{"compound": "quartz (SiO2)", "space_group": "No. 154", "system": "sulfur incorporated on the oxygen sublattice, charge +1, spin 1/2, about C1 symmetry, nucleus: O with 2 Si at 1.58 to 1.63 Å, 3.01 Å from the atom with the most spin", "method": "hybrid DFT (HSE06)", "oxygen-17 hyperfine interaction tensor eigenvalue closest to zero [MHz]": 2.84, "principal component of A(¹⁷O) with the second-largest magnitude [MHz]": 2.98, "oxygen-17 hyperfine interaction tensor eigenvalue farthest from zero [MHz]": -13.0, "core-polarisation term of the isotropic ¹⁷O HFCC [MHz]": 4.24}
{"compound": "monoclinic HfO2", "system": "tantalum incorporated on the hafnium sublattice, charge 0, spin 1/2, about C1 symmetry, nucleus: O with 1 Ta at 2.15 Å and 3 Hf at 2.15 to 2.24 Å, 2.15 Å from the atom with the most spin", "method": "hybrid DFT (HSE06)", "oxygen-17 hyperfine interaction tensor eigenvalue closest to zero [MHz]": 4.05, "principal component of A(¹⁷O) with the second-largest magnitude [MHz]": 5.62, "oxygen-17 hyperfine interaction tensor eigenvalue farthest from zero [MHz]": -6.65, "core-polarisation term of the isotropic ¹⁷O HFCC [MHz]": 1.52}
{"compound": "corundum (Al2O3)", "system": "carbon incorporated on the oxygen sublattice, charge +3, spin 1/2, about C1 symmetry, nucleus: O with 4 Al at 1.85 to 1.97 Å, 2.52 Å from the atom with the most spin", "method": "hybrid DFT (HSE06)", "oxygen-17 hyperfine interaction tensor eigenvalue closest to zero [MHz]": -8.03, "principal component of A(¹⁷O) with the second-largest magnitude [MHz]": -8.15, "oxygen-17 hyperfine interaction tensor eigenvalue farthest from zero [MHz]": -31.0, "core-polarisation term of the isotropic ¹⁷O HFCC [MHz]": 5.86}
{"compound": "InGaZnO4", "space_group": "No. 10", "system": "selenium incorporated on the oxygen sublattice, Ga and Zn ordered in rows, charge +3, spin 1/2, on the O site with 1 Ga and 3 In at a mean 2.15 Å, about C1 symmetry, nucleus: O with 1 Se at 1.84 Å, 1 Ga at 1.93 Å and 1 Zn at 2.11 Å, 1.84 Å from the atom with the most spin", "method": "hybrid DFT (HSE06)", "remark": "this charge is never the stable one", "oxygen-17 hyperfine interaction tensor eigenvalue closest to zero [MHz]": 3.32, "principal component of A(¹⁷O) with the second-largest magnitude [MHz]": 6.40, "oxygen-17 hyperfine interaction tensor eigenvalue farthest from zero [MHz]": -18.2, "core-polarisation term of the isotropic ¹⁷O HFCC [MHz]": 4.66}